First-principles data

formula  space group  system  method  remark  result  experiment
orthorhombic Al5Si  Cmmm  -  WC  -  average DOS within approximately ±0.2 eV of the Fermi level 0.392 states/eV per atom  -
orthorhombic Ta2Al3Si  Fmmm  -  optB88-vdW  -  average DOS within approximately ±0.2 eV of the Fermi level 0.320 states/eV per atom  -
Ti3Co2Ga3  P-62m  -  DFT (LDA)  -  average DOS within approximately ±0.2 eV of the Fermi level 0.502 states/eV per atom  -
cubic Fe3Al  Fm-3m  -  revTPSS  -  average DOS within approximately ±0.2 eV of the Fermi level 0.860 states/eV per atom; mean Fermi velocity ⟨vF⟩ 2.602 10⁵ m/s; spin polarization near the Fermi level -51.58 %; max. atomic spin moment ms 2.343 μ_B  ordered moment = 1.46 μB (D03, for Fe, Fe1 site)
trigonal Pt3Au2  P-3m1  (11-20) biaxial strain, ε∥ = +3%, ε⊥ = 0  mBEEF  -  average DOS within approximately ±0.2 eV of the Fermi level 0.879 states/eV per atom; strain energy Es 37.88 meV/atom; mean in-plane stress σ∥ (positive = tensile) 11.98 GPa  -
cubic ScTiFe4  F-43m  -  DFT-PBEsol  doubtful  average DOS within approximately ±0.2 eV of the Fermi level 0.895 states/eV per atom; spin polarization near the Fermi level 12.30 %; polycrystalline shear modulus in the Voigt-Reuss-Hill approximation 78.55 GPa; E_Hill 202.5 GPa; second-order elastic constant C11 239.7 GPa; second-order elastic constant C12 119.8 GPa  -
tetragonal BaSr2SnC  P4/mmm  -  WC  -  average DOS within approximately ±0.2 eV of the Fermi level 1.058 states/eV per atom  -
ZrAuZn4  P6/mmm  -  r²SCAN+SOC  -  average DOS within approximately ±0.2 eV of the Fermi level 0.382 states/eV per atom  -
Ag4IrCu  I422  -  DFT (r2SCAN)  -  average DOS within approximately ±0.2 eV of the Fermi level 0.439 states/eV per atom; direction-averaged Drude plasma frequency 3.659 eV; intraband plasma frequency ωp (E ∥ ab) 3.584 eV; intraband plasma frequency ωp (E ∥ c) 3.805 eV; ρ0λ averaged over transport directions 19.55 10⁻¹⁶ Ω m²; ab-plane ρ × λ 19.81 10⁻¹⁶ Ω m²  -
orthorhombic ZrRhPdAu  Pmmm  -  DFT (r2SCAN)  -  average DOS within approximately ±0.2 eV of the Fermi level 0.188 states/eV per atom; mean Fermi velocity ⟨vF⟩ 3.849 10⁵ m/s  -
trigonal La2Ag2SiZn  P3m1  in the unit cell of La2Ag2SiSn  r²SCAN+SOC  -  average DOS within approximately ±0.2 eV of the Fermi level 0.910 states/eV per atom  -
tetragonal NiCu4Al5  P4/mmm  -  LDA (VWN)  -  average DOS within approximately ±0.2 eV of the Fermi level 0.231 states/eV per atom  -
cubic Co2LiSn  Fm-3m  in the unit cell of Co2FeSn  DFT-PBEsol  -  average DOS within approximately ±0.2 eV of the Fermi level 0.846 states/eV per atom; mean Fermi velocity ⟨vF⟩ 2.919 10⁵ m/s; max. atomic spin moment ms 0.000 μ_B  -
monoclinic ZrV2S2Se4  C2/m  -  rVV10  -  average DOS within approximately ±0.2 eV of the Fermi level 0.514 states/eV per atom; spin polarization near the Fermi level 67.19 %; max. atomic spin moment ms 1.014 μ_B  -
trigonal CsLiZnF6  P312  under +4.5% shear between [11-20] and [1-100]  DFT (r2SCAN)  -  average DOS within approximately ±0.2 eV of the Fermi level 1.108 states/eV per atom; strain energy Es 0.751 meV/atom; shear stress 0.353 GPa  -
BaAuGaSn2  I4mm  -  hybrid DFT (HSE06)  -  average DOS within approximately ±0.2 eV of the Fermi level 0.265 states/eV per atom  -
Zr4PtZn  Cmmm  -  DFT (r2SCAN)  -  average DOS within approximately ±0.2 eV of the Fermi level 0.692 states/eV per atom  -
orthorhombic V3Au  Cmmm  -  LDA (VWN)  -  average DOS within approximately ±0.2 eV of the Fermi level 1.133 states/eV per atom; mean Fermi velocity ⟨vF⟩ 2.595 10⁵ m/s  -
rhombohedral Au2PtZn4  R-3m  -  r²SCAN+SOC  -  average DOS within approximately ±0.2 eV of the Fermi level 0.212 states/eV per atom  -
orthorhombic TaAu3  Pmmn  -  DFT-PBEsol  -  average DOS within approximately ±0.2 eV of the Fermi level 0.327 states/eV per atom  -
Ca2RuIrGaSi  Pmm2  +4.5% shear strain between [010] and [100]  hybrid DFT (HSE06)  -  average DOS within approximately ±0.2 eV of the Fermi level 0.178 states/eV per atom; strain energy Es 10.54 meV/atom; shear stress 3.602 GPa  -
orthorhombic Mn2IrB2  Cmmm  -  r²SCAN+rVV10  -  average DOS within approximately ±0.2 eV of the Fermi level 0.404 states/eV per atom; spin polarization near the Fermi level 24.96 %; max. atomic spin moment ms 3.038 μ_B  -
hexagonal TiCuPt  P63/mmc  -  DFT-PBEsol  -  average DOS within approximately ±0.2 eV of the Fermi level 0.738 states/eV per atom; direction-averaged Drude plasma frequency 4.883 eV; intraband plasma frequency ωp (E ∥ ab) 4.029 eV; intraband plasma frequency ωp (E ∥ c) 6.249 eV; ρ0λ averaged over transport directions 9.688 10⁻¹⁶ Ω m²; ab-plane ρ × λ 13.16 10⁻¹⁶ Ω m²  -
Ba2TaSnO6  P4/mmm  +1.5% uniaxial strain along [110]  TM  -  average DOS within approximately ±0.2 eV of the Fermi level 0.105 states/eV per atom; strain energy Es 1.937 meV/atom; longitudinal stress in uniaxial tension (+) or compression (−) 3.113 GPa  -